GGA-PBEsol run on Ru (#194), randomly distributed Co_Ru substitutional defects, c = 12.0/100 per lattice site, FM starting guess finished: mean absolute local magnetic moment = 0.02 μB, highest absolute value of the atom-resolved magnetic moments mi = 0.71 μB